Computed values

With PET-OMAD-S (machine-learned potential), we obtain for the (11-20) surface of TiTaRu4Al2 (R-3m) (10.7 Å film) a surface formation energy of 2.75 J/m².

Calculations on InAl₃N₄ (P-43m) with GGA-PBEsol yield a transverse elastic wave velocity in the polycrystal of 4.604 km s⁻¹ and a θD from elastic constants of 674.2 K.

Calculations on an ultrathin sheet of brucite-type H₂CdO₂ (N = 3 layers) with HSE06@PBE yield an electron affinity χ of 2.06 eV.

Calculations on MoWGeSi₃ (010) (Amm2) (6.8 Å slab) with vdW-DF-cx yield an E_vac − EF of 4.44 eV.